First-principles data

Calculations on HfTi (Pm-3m) with revPBE (remark: doubtful: it includes the strain energy of another functional's geometry) yield a relative total energy (C2 phase taken as zero) of 123.8 meV atom⁻¹.

Calculations on 4H-carborundum (P6_3mc) (P63mc starting geometry) with PET-OMat-S (machine-learned potential) yield a relative total energy (C2 phase taken as zero) of -708.5 meV atom⁻¹.